YPd3Al2 (P6/mmm) / BEEF-vdW / ΔHf -0.82 eV per atom